With r2SCAN+rVV10, we obtain for a CuInP2S6-type monolayer of CuInP2Se6 (at +1% biaxial strain, in a form with no polar shift, on the polar form's lattice) (remark: not checked against measurements) a relative energy with respect to the polar structure of 144.55 meV per 10-atom cell.